DFT results

Formula, Space group, Theory, Enthalpy of formation [eV atom⁻¹]
AgMg5, #189, r²SCAN, -0.06